DFT results

formula  symmetry  case  functional  remark  result
oxygen vacancy in low-density amorphous InGaZnO4 (5.53 g/cm³)  -  168-atom sample no. 2, Fermi level at the conduction band minimum, against ½O2  HSE06 (relaxed in HSE06)  a learned potential made the glass; not checked against measurements  lowest formation energy plus long-range migration barrier (charge +2) 4.17 eV
MoSi2  #139  point defect Ni_Si  RPBE on r2SCAN geometries  not checked against measurements; may not be converged with the cell's size  solution energy (against bulk Ni and bulk Si) 1.42 eV
SiO2 on 4H-SiC(11-20)  -  Si atom (bonded to 3 O at 1.62 to 1.64 Å and 1 C at 1.80 Å; bonded to the added C; 2.7 Å into the amorphous SiO2 from the interface) at interstitial C (charge -1; spin moment 1 μB; 4.5 Å into the amorphous SiO2 from the interface) in a stack  PBEsol ΔSCF on HSE06 geometries  atoms' shifts narrowly missed their lab check; one small model of the interface; the mean of any spin-split line; the frozen core made Si's shifts 12% too large in test molecules  core-level Si 2p binding-energy shift (relative to the same atom without the defect) -1.66 eV
sinoite (Si2N2O)  -  nearest-neighbor Al_Si–v_O pair, charge +1, C1 symmetry  PBEsol at r2SCAN's lattice  -  mean distance from Al to 3 N neighbours (for the defect's Al) 1.762 Å
O vacancy in an W(110)–a-HfO2–W(110) sandwich containing 6.2 surplus O atoms per nm²  -  7.9 Å from the electrode's outer plane at interface 1, in the amorphous HfO2, at a site bonded to 3 Hf, 8.8×10¹³ per cm²  DFT (r2SCAN)  one site in one model; only metastable here; another charge is nearly as low  charge state at the electrode's Fermi level 1 e; number of Bader electrons that the electrode gains from the defect 0.34; shortest distance across the vacancy, Hf-Hf 3.38 Å
gaseous ScI  -  name: scandium monoiodide  CCSD(T)//ωB97X-D3(BJ)  not checked against measurements; probably a little low, as the bonds to iodine come out too short  anion vertical detachment energy 1.49 eV
Si(100)-(2×1):Cl with one Cl per dimer atom  -  reaction Cl* + SiH4 → H* + SiH3Cl, 1.18 nm² cell  ωB97M-V//r2SCAN+rVV10 with a CCSD(T) cluster correction  r2SCAN+rVV10 missed its lab check on barriers  transition-state energy (relative to the separated reactants) 1.58 eV
interstitial hydrogen in amorphous indium gallium zinc oxide (In:Ga:Zn = 4:1:1)  -  -  HSE06 (relaxed in HSE06) + transition-state theory with r2SCAN prefactors  a learned potential made the glass; the activation energy is too high, to judge by measurements  standard deviation over samples of the activation energy of the defect's diffusivity (charge +1, 100 to 400 °C) 0.18 eV